According to GAM, indium on the palladium site (In_Pd) (4-fold site) in Sr2PtPd3Si4 [C222] (1 out of 9) (remark: doubtful: it includes the strain energy of another functional's geometry) has a substitutional energy of 1.7 eV. According to HSE06 hybrid DFT, a neutral indium monovacancy (V_In) (site 2 of 4) in ordered In0.875Al0.125Sb [Amm2] (periodic cell with 32 atoms) has a theoretical maximum gap around the Fermi energy of 0.369 eV and a theoretical highest occupied to lowest unoccupied eigenvalue gap of 0.000 eV. According to DFT-LDA, YScSe2(11-20) [R3m] (3.8 Å thick layer) has a work function φ of 3.9 eV. At the r2SCAN meta-GGA level, bismuth on the silicon site (Bi_Si) in AgCuCdSiTe4 [I-4] (1 out of 5) shows a unit-cell parameter a of 6.297 Å, a cell parameter along the c axis of 12.28 Å, an average distance from the dopant site to its 4 nearest neighbors of 2.952 Å and a volume change per atom of 2.502 %.